Simulation summary

[DFT (PBEsol)] Co solute at the Ir Σ5(210)[001] STGB (fcc), 1.21 solutes per nm² of boundary (remark: the same calculation in r2SCAN missed its lab check): most negative segregation energy among the sites, from the most stable site in bulk Ir (negative = attractive) = -0.21 eV